Computed values

| Formula | System | Method | Remark | Result |
|---|---|---|---|---|
| H-passivated AlN(0001) | reaction AlCH3(g) + H* → AlH(CH3)* (insertion in a surface bond) at a surface Al atom, three out of four top-layer atoms carry H, 1.00 nm² simulation cell | r2SCAN+rVV10 | - | R(Al-Al) in the transition-state geometry, new bond 2.78 angstrom; d(Al–H) at the TS (bond formed) 1.60 angstrom; transition-state interatomic distance of the Al–H bond broken in the reaction 3.12 angstrom; lower bound on the size of the imaginary frequency along the reaction coordinate at the TS 163 1/cm |
| a shorted capacitor of polar (Pca21) Hf0.5Zr0.5O2 (001) between Si-ended CoSi2(001) electrodes | 8 cation planes thick, ordered alloy, fluorite-type CoSi2 strained to fit the film, abrupt single-domain model, polarization counted from cubic fluorite, with 1/2 O added for each outermost cation at its top interface, polarized away from the top interface, at the interface that the polarization points toward | r2SCAN+rVV10 | not checked against measurements; the electrode is strained by up to 5.1% | interfacial Zr–Si contact density (Zr in the film, Si in the electrode) 15.1 per nm²; min. contact length (film Zr to electrode Si) 2.86 angstrom; ⟨d⟩ of Zr(film)–Si(electrode) contacts 2.95 angstrom |